SrTi3N [P4/mmm] by r²SCAN => net moment 0.00 μB/atom
LiV₆₄Si₃₁C₃₂ [P6̄m2, no. 187] by r²SCAN => net moment 0.00 μB/atom
Tb₂Mg [I4/mmm, no. 139] by r²SCAN+rVV10 (remark: 4f moments left out) => net moment 0.25 μB/atom
Zr₃Al₄C₆ [R3̄m, no. 166] by r²SCAN => net moment 0.00 μB/atom